| Compound | Space group | Case | Functional | Result |
|---|---|---|---|---|
| MoPt2-type VNi2 | - | (001) surface plane, 11.1 Å thick | PBEsol | average DOS within approximately ±0.2 eV of the Fermi level 1.156 states/eV per atom |
| trigonal Hf1 Se6 Sn1 Zr1 | P312 | nanosheet, 1L | PBE | electron affinity χ 5.6 eV |